[transition-state theory on HSE06-D3(BJ)//r²SCAN+rVV10] amorphous InGaZnO₄ with 6.9 OH/nm², reaction O-TiCl3* + H2O → O-TiCl2(OH)* + HCl (co-reactant's ligand exchange; following O-H* + TiCl4 → O-TiCl3* + HCl; the grafted Ti is bonded to one O and one OH of the surface), 1.16 nm² supercell (remark: r2SCAN+rVV10 missed its lab check on barriers; one patch of a glass that a learned potential made; the products lie above the transition state): log10 of the rate constant of crossing the barrier in s⁻¹ (from the adsorbed state, 300 °C) = 7.6, log10 of the rate constant of crossing the barrier in s⁻¹ (from the adsorbed state, 400 °C) = 8.4
[transition-state theory on r²SCAN+rVV10] otherwise clean Si(001)-2×1 with one C atom in the nearest like top site not bonded to the site, reaction H* + H* → H2(g) (recombinative desorption) at neighbouring atoms of two dimers in one row (Si-H and Si-H), 2.36 nm² supercell (remark: this method missed its lab check on barriers; a bare dimer is flat rather than buckled in some state; a state with two lone dangling bonds may have a lower, spin-polarized form): log10 of the rate constant of crossing the barrier in s⁻¹ (400 °C) = -2.7, log10 of the rate constant of crossing the barrier in s⁻¹ (600 °C) = 1.1, log10 of the rate constant of crossing the barrier in s⁻¹ (800 °C) = 3.5, log10 of the rate constant of crossing the barrier in s⁻¹ (1000 °C) = 5.2
[transition-state theory on HSE06-D3(BJ)//r²SCAN+rVV10] clean Si0.75Ge0.25(001)-2×1, strained to the lattice of Si (−1.0%), reaction SiH3CH3(g) → SiH2CH3* + H* (dissociative adsorption) at the two atoms of one dimer (bare Si and bare Si), 2.36 nm² cell (remark: r2SCAN+rVV10 missed its lab check on barriers; one random arrangement of the alloy): log10 of the rate constant of crossing the barrier in s⁻¹ (from the adsorbed state, 800 °C) = 10.4, log10 of the rate constant of crossing the barrier in s⁻¹ (from the adsorbed state, 1000 °C) = 10.7
[transition-state theory on HSE06-D3(BJ)//r²SCAN+rVV10] adsorbate-free InN(10-10), reaction Ge (adatom) + In (top layer) → Ge (top layer) + In (adatom) (an adatom's exchange into the top layer), 1.61 nm² supercell (remark: not checked against measurements): log10 of the rate constant of crossing the barrier in s⁻¹ (400 °C) = 6.3, log10 of the rate constant of crossing the barrier in s⁻¹ (550 °C) = 7.4, log10 of the rate constant of crossing the barrier in s⁻¹ (700 °C) = 8.1
[transition-state theory on ωB97M-V//r²SCAN+rVV10] H-terminated Si(100)-(2×1) with one H per dimer atom, reaction Si-H* + AlMe2(OiPr) → Si-AlMe(OiPr)* + CH4 (ligand exchange on a hydrogen-ended surface), 1.18 nm² supercell (remark: not checked against measurements): log10 of the rate constant of crossing the barrier in s⁻¹ (from the adsorbed state, 100 °C) = -7.0, log10 of the rate constant of crossing the barrier in s⁻¹ (from the adsorbed state, 200 °C) = -2.8, log10 of the rate constant of crossing the barrier in s⁻¹ (from the adsorbed state, 300 °C) = -0.1, log10 of the rate constant of crossing the barrier in s⁻¹ (from the adsorbed state, 400 °C) = 1.8
[transition-state theory on rev-vdW-DF2//r²SCAN+rVV10] clean GaN(11-20), reaction Zn (adatom) + Ga (top layer) → Zn (top layer) + Ga (adatom) (an adatom's exchange into the top layer), 1.14 nm² cell (remark: not checked against measurements): log10 of the rate constant of crossing the barrier in s⁻¹ (700 °C) = 4.0, log10 of the rate constant of crossing the barrier in s⁻¹ (900 °C) = 5.6, log10 of the rate constant of crossing the barrier in s⁻¹ (1100 °C) = 6.7
[transition-state theory on r²SCAN+rVV10] bare wurtzite ZnO(10-10), ligand transfer O* + SF4 → O-SF3* + F*, which hands F to a top Zn atom (originally bonded to 3 O), 1.34 nm² cell (remark: not checked against measurements): log10 of the rate constant of crossing the barrier in s⁻¹ (from the adsorbed state, 150 °C) = 11.7, log10 of the rate constant of crossing the barrier in s⁻¹ (from the adsorbed state, 250 °C) = 11.9, log10 of the rate constant of crossing the barrier in s⁻¹ (from the adsorbed state, 350 °C) = 12.0
[transition-state theory on ωB97M-V//r²SCAN+rVV10 with a CCSD(T) cluster correction] amorphous SiO₂ with 4.1 OH/nm², reaction O-H* + Si2Cl6 → O-Si(SiCl3)Cl2* + HCl (first ligand exchange; SiCl3 = trichlorosilyl), 1.45 nm² supercell (remark: r2SCAN+rVV10 missed its lab check on barriers; one patch of a glass that a learned potential made): log10 of the rate constant of crossing the barrier in s⁻¹ (from the adsorbed state, 300 °C) = 3.3, log10 of the rate constant of crossing the barrier in s⁻¹ (from the adsorbed state, 400 °C) = 4.5